First-principles data

Ba4Sr3CaTe8 (R-3m); vdW-DF (remark: doubtful: it includes the strain energy of another functional's geometry); BaSrTe2–BaCaTe2 mixing energy (R-3m endmembers as reference): 3.448 meV per atom